P substituting for Si at the (131) twin boundary in C54 TiSi2, substituting for Si 1.1 Å from the boundary plane, one solute atom per 0.73 nm², with a the shortest axis and c the longest; DFT-r2SCAN (remark: not checked against measurements); segregation energy from substitutional solution in the TiSi2 bulk (negative when the solute is bound): -0.10 eV